RPBE predicts that cubic indium(III) arsenide in F-43m (tensile loading in the [111] direction, uniaxial stress state) has a σ_true (tension, ε = 15%) of 7.35 GPa, a σ_true (tension, ε = 16.2%) of 7.24 GPa and a σ_true (tension, ε = 17.5%) of 6.96 GPa.
PBEsol ΔSCF on r2SCAN geometries predicts that the F interstitial complexed with Al incorporated on the Zr sublattice in monoclinic zirconium dioxide (charge -2, on the O site with 3 Zr at 2.05 to 2.16 Å, atom: Al with 5 O at 1.83 to 2.14 Å, part of the defect) (remark: such values missed their lab check, which had only other elements) has an Al 2p BE shift referenced to the aluminum-on-zirconium defect with charge -1 of -0.16 eV.